First-principles data

formula  system  theory  remark  result
CO adsorbate on the Si-terminated (011) surface of PtSi (axis setting b < a < c) precovered with 12.7 Pt atoms per nm²  cell cross-section 1.58 nm^2  rev-vdW-DF2  the surface itself rearranges; the layer rearranges into a lower form than its reference; an adsorbed state may be short-lived; the layer has a lower arrangement that the search missed; the layer is metastable  minimum bond length from adsorbed-species carbon to surface platinum 1.98 Å; intramolecular C–O bond length of the adsorbed species 1.17 Å
CHC(O)CCHCHC/Pt(111)  -  rev-vdW-DF2  -  minimum bond length from adsorbed-species carbon to surface platinum 1.97 Å; maximum C–C bond distance in the adsorbate 1.50 Å; intramolecular C–O bond length of the adsorbed species 1.22 Å